Computed values

1. iridium magnesium cadmium silicide (Ir4Mg2CdSi) (Fmm2, #42): r2SCAN+SOC (remark: doubtful: it includes the strain energy of another functional's geometry) ΔH_mix relative to Ir4Cd3Si (I4/mmm) and Ir4Mg3Si (I4/mmm) -25.94 meV/atom
2. iridium magnesium cadmium silicide (Ir8Mg5CdSi2) (Amm2, #38): r2SCAN-L (remark: doubtful: it includes the strain energy of another functional's geometry) ΔH_mix relative to Ir4Cd3Si (I4/mmm) and Ir4Mg3Si (I4/mmm) -6.723 meV/atom